Calculated properties

[harmonic transition-state theory on rev-vdW-DF2] the reaction MoF5* → MoF4* + F* on Si-terminated tetragonal MoSi2(112) precovered with 16.9 Si per nm², 1.24 nm² cell (remark: this method missed its lab check on clean surfaces' barriers; the layer has a lower arrangement that the search missed; the surface itself rearranges; counts from the reactant's rearranged layer; no saddle, as the path falls straight to the products; may be too fast, as any rise to the separated fragments isn't counted): log10 of the reaction probability per collision from the gas (300 °C) = 0.0
[RPBE//rev-vdW-DF2] the reaction Ti(N(CH3)2)4(g) + 1/2 Si2H6(g) → TiSi(s) + 4 CH3NCH2(g) + 7/2 H2(g) (remark: this method missed its lab check, putting depositions too far uphill): electronic reaction energy = 4.00 eV, reaction free energy with each gas at 1 bar (200 °C) = -0.53 eV, reaction free energy with each gas at 1 bar (300 °C) = -1.33 eV, reaction free energy with each gas at 1 bar (400 °C) = -2.12 eV
[HSE06] zinc blende cadmium telluride (space group No. 216), substitutional Ge impurity at the Cd site (GeCd), N↑ − N↓ equivalent to 1 μB at q = +1 and 0 μB at q = 0 (remark: such values missed their lab check): emission width at 0 K (electron capture at charge +1) = 0.15 eV, emission width at 0 K (hole capture at charge 0) = 0.14 eV
[ωB97M-V//ωB97X-D3(BJ)] gaseous Mn(CO)2(PH3), name: dicarbonyl(phosphine)manganese (remark: not checked against measurements; spin-contaminated): adiabatic electron affinity = 0.74 eV
[optB88-vdW//rev-vdW-DF2] HI adsorbed on Ru(0001) precovered with 1.9 chd per nm², 1.59 nm² cell, chd: 1,3-cyclohexadiene (remark: the same calculation in rev-vdW-DF2 missed its lab check on clean surfaces; an adsorbed state may be short-lived; the clean surface's cell may differ in width): change in adsorption energy from the clean surface (positive if weaker) = 0.10 eV
[r2SCAN] amorphous In-Zn oxide (In:Zn = 1:5), O atom (bonded to 4 Zn; 2.97 Å from the defect) at an O vacancy holding one H (charge +1; as H on metal; the missing O was bonded to 4 Zn; nearest metals Zn at 1.9 Å, Zn at 2.0 Å, Zn at 2.1 Å, Zn at 3.1 Å and Zn at 3.1 Å) (remark: such values missed their lab check; a learned potential made the glass; the sign means little, as η is near 1): quadrupole coupling C_Q of ¹⁷O = 2.33 MHz, field-gradient asymmetry η = 0.98
[PBE0-D3(BJ)//ωB97X-D3(BJ)] gas-phase dissociation TeMe(NiPr2) → TeMe + NiPr2 (remark: not checked against measurements): bond dissociation energy at 0 K = 1.63 eV
[RPBE] AlP (aluminum phosphide) (space group No. 216), under uniaxial tension along [111], all other stress components relaxed: true tensile stress (at 15% tensile strain) = 15.2 GPa, true tensile stress (at 16.4% tensile strain) = 15.4 GPa, true tensile stress (at 17.5% tensile strain) = 15.3 GPa, true tensile stress (at 18.8% tensile strain) = 14.9 GPa, true tensile stress (at 20% tensile strain) = 14.4 GPa
[rev-vdW-DF2] single Sn adatom on β-Si3N4(10-10) with 4.5 NH2 and 4.5 NH per nm², unreacted adsorbed state (remark: the same calculation in r2SCAN+rVV10 missed its lab check; may include a change of the surface itself; the program warned about an electronic state): binding energy against the free atom (positive if bound) = 1.33 eV
[HSE06 on r2SCAN geometries] am-Ga2O3, O atom (bonded to 3 Ga; 3.73 Å from the defect) at interstitial H (charge +1; as a hydroxyl; nearest metals Ga at 2.3 Å, Ga at 2.4 Å, Ga at 2.4 Å, Ga at 2.5 Å and Ga at 2.9 Å) (remark: such values missed their lab check; a learned potential made the glass): quadrupole coupling C_Q of ¹⁷O = 5.33 MHz
[HSE06] alpha-quartz SiO2 (space group P3221), Zr on Si's site next to interstitial F, charge 0, spin 1/2, about C1 symmetry, nucleus: O with 1 Si at 1.67 Å and 1 Zr at 2.16 Å, with the most spin: net p spin on the atom (in its PAW sphere) = 0.626 electrons
[DD-PBE0 on HSE06 geometries] m-hafnium oxide, Zr–Si defect pair (ZrHf–SiHf), charge -1, spin 1/2, about C1 symmetry, nucleus: Hf with 7 O at 2.03 to 2.24 Å, 3.46 Å from the atom with the most spin (remark: the isotropic part lacks core polarization): isotropic ¹⁷⁷Hf hyperfine coupling a = 15.5 MHz, axial ¹⁷⁷Hf hyperfine coupling b (A∥ = a + 2b) = 0.97 MHz
[rev-vdW-DF2] formation of SiH2I* and I* from SiH2I2* on the Co/Si-terminated CoSi(100) slab with CO preadsorbed at a surface density of 3.4 nm⁻², supercell area of 1.17 nm²: Si-I distance in the transition state (breaking bond) = 3.24 Å, magnitude of the transition state's imaginary frequency (rigid slab) = 29 cm-1, net Bader charge on the adsorbate in the transition state = -0.19 e, zero-point correction to the forward barrier = 0.00 eV
[HSE06] monoclinic zirconia, O–Si defect pair (O_i–Si_Zr), charge -1, spin 1/2, about C1 symmetry, nucleus: O with 3 Zr at 2.09 to 2.15 Å, 2.66 Å from the atom with the most spin (remark: this charge is never the stable one): isotropic ¹⁷O hyperfine coupling a = -6.40 MHz, axial ¹⁷O hyperfine coupling b (A∥ = a + 2b) = -2.33 MHz, quadrupole coupling eQVzz/h of ¹⁷O = 1.02 MHz, field-gradient asymmetry η = 0.64, net spin on the atom (in its Voronoi cell) = 0.013 electrons, net s spin on the atom (in its PAW sphere) = 0.001 electrons
[r2SCAN on HSE06 geometries] wurtzite zinc oxide, S–Cu defect pair (SO–CuZn), charge +1, spin 1, about Cs symmetry, nucleus: O with 1 Cu at 1.88 Å and 3 Zn at 1.98 to 2.02 Å, 1.88 Å from the atom with the most spin, mean of 2 alike (remark: another electronic state than HSE06's): quadrupole coupling eQVzz/h of ¹⁷O = -1.62 MHz, net spin on the atom (in its Voronoi cell) = 0.154 electrons
[r2SCAN] Pd (space group Fm-3m), interstitial Br, most stable site, Br next to 6 Pd (remark: run without spin, though r2SCAN would give the crystal moments): Bader charge of Br = 0.08 e, Bader volume of Br = 13.3 Å³